Calculated properties

With HSE06, we obtain for a Mg antisite on the K site in perovskite KMgF3 in Pm-3m, #221 a transition level above valence band (+1/0) of 7.56 eV, a transition level below conduction band (+1/0) of 2.05 eV, a transition level above valence band (0/-1) of 8.10 eV and a transition level below conduction band (0/-1) of 1.51 eV.
With r2SCAN with HSE06 band edges, we obtain for interstitial N in wurtsalt ZnZrN2 (remark: further charges may be stable) a transition level above valence band (-1/-3) of 2.97 eV and a transition level below conduction band (-1/-3) of 0.23 eV.
With r2SCAN, we obtain for Ta incorporated on the Hf sublattice in ferroelectric orthorhombic HfO2 (remark: some electrons of Ta_Hf(-3) may be the host's own) a transition level above valence band (-1/-3) of 4.51 eV.
With HSE06, we obtain for interstitial S in orthorhombic SrAl2S4 in Fddd, #70 (remark: further charges may be stable) a transition level above valence band (+2/0) of 0.66 eV, a transition level below conduction band (+2/0) of 4.16 eV, a transition level above valence band (0/-2) of 2.64 eV and a transition level below conduction band (0/-2) of 2.17 eV.
With r2SCAN with HSE06 band edges, we obtain for a vacant Al site in monoclinic GaAl2N3 in Cm, #8 (Wyckoff position 2a (0.39, 0, 0.28)) a transition level above valence band (-2/-3) of 2.92 eV and a transition level below conduction band (-2/-3) of 1.77 eV.
Calculations on C on O's site in BiB3O6 in Pca21 (site 4a at 0.21 0.31 0.54) with r2SCAN with HSE06 band edges yield a transition level above valence band (+1/0) of 2.56 eV, a transition level below conduction band (+1/0) of 2.81 eV, a transition level above valence band (0/-2) of 3.15 eV and a transition level below conduction band (0/-2) of 2.22 eV.
With r2SCAN with HSE06 band edges, we obtain for Cr incorporated on the Si sublattice in spinel Si3N4 (Wyckoff position 8a (0.12, 0.12, 0.12)) a transition level above valence band (-1/-2) of 4.44 eV and a transition level below conduction band (-1/-2) of 0.31 eV.
Calculations on Si on Ga's site in Cu2ScGaO4 in P-3m1 with HSE06 yield a transition level above valence band (+1/0) of 2.46 eV and a transition level below conduction band (+1/0) of 0.06 eV.